crystal & space group & system & functional & remark & result \\
\hline
BaMnZnF$_{6}$ & P312, no. 149 & neutral vacancy on the fluorine sublattice, 27-atom cell & TASK & - & total spin moment per cell 14 μB; maximum local spin moment 4.698 μB \\
ScInGaN$_{3}$ & P$\bar{3}$m1, no. 164 & silicon on the nitrogen site (next to 3 Ga and 3 In), 1 in 24 & DD-r²SCANH & doubtful & total spin moment per cell 1 μB \\
MnCr$_{2}$S$_{4}$ & P$\bar{1}$, no. 2 & neutral vacancy on the sulfur sublattice (4-fold site), 28-atom cell & DFT-r2SCAN & - & total spin moment per cell 0.000 μB; maximum local spin moment 4.113 μB \\
La$_{4}$N$_{2}$Se$_{3}$ & C2/c, no. 15 & antimony on the selenium site (14-fold site), 1 in 12 & r²SCAN+D4 & - & total spin moment per cell 1 μB; maximum local spin moment 0.456 μB \\
Rb$_{2}$IrO$_{2}$F$_{4}$ & C2/m, no. 12 & nitrogen on the oxygen site, 1 in 8 & r²SCAN+rVV10 & - & total spin moment per cell 3 μB; maximum local spin moment 0.358 μB \\
CrAlF$_{6}$ & R$\bar{3}$, no. 148 & neutral vacancy on the aluminum sublattice, 32-atom cell & N12 & - & total spin moment per cell 9 μB; maximum local spin moment 2.752 μB \\
Y$_{2}$MnSnO$_{6}$ & R3, no. 146 & neutral vacancy on the tin sublattice, 40-atom cell & DFT-PBEsol & - & total spin moment per cell 16 μB; maximum local spin moment 3.964 μB \\
half-Heusler TiPtGe & - & tellurium on the germanium site, 12.5% Te & DFT (LDA) & doubtful: the moment doesn't fit the electron count, so bands are partly filled on this k-mesh & total spin moment per cell 0.816 μB; maximum local spin moment 0.096 μB \\
tetragonal ZrO$_{2}$ & - & silver on the zirconium site, 12.5% Ag & DFT-PBEsol & - & total spin moment per cell 1 μB; maximum local spin moment 0.275 μB \\
Mg$_{2}$Cd$_{3}$Se$_{2}$Te$_{3}$ & I$\bar{4}$m2, no. 119 & sodium on the magnesium site, 1 in 6 & DFT-HSE06 & doubtful & total spin moment per cell 0.000 μB; maximum local spin moment 0.099 μB \\
Ni$_{2}$GeO$_{4}$ & I4$_{1}$/amd, no. 141 & indium on the germanium site, 1 in 4 & SOGGA & - & total spin moment per cell 15 μB; maximum local spin moment 1.508 μB \\
RbCrSnSe$_{4}$ & Pm, no. 6 & neutral vacancy on the selenium sublattice (site 1 of 4), 28-atom cell & r²SCAN+rVV10 & doubtful: the moment doesn't fit the electron count, so bands are partly filled on this k-mesh & total spin moment per cell 10.5 μB; maximum local spin moment 3.138 μB \\
In5Ga3P4As4 & R3m & neutral P vacancy (site 1 of 4), 48-atom cell & r²SCAN+D3(BJ) & doubtful & total spin moment per cell 0.976 μB \\
triclinic La$_{2}$W$_{2}$O$_{9}$ & - & hafnium on the lanthanum site (site 2 of 2), 1 in 4 & DFT-r2SCAN & - & total spin moment per cell 1 μB \\
Rb3Li2I5 & Immm & Se substituting for I (4-fold site), 1 in 25 & r²SCAN+D3(BJ)-ATM & - & total spin moment per cell 1 μB; maximum local spin moment 0.488 μB \\
Sr4HgPb2 & R-3m & Lu substituting for Sr (7-fold site), 1 in 16 & MS-B86bl & doubtful: the moment doesn't fit the electron count, so bands are partly filled on this k-mesh & total spin moment per cell 0.556 μB; maximum local spin moment 0.024 μB \\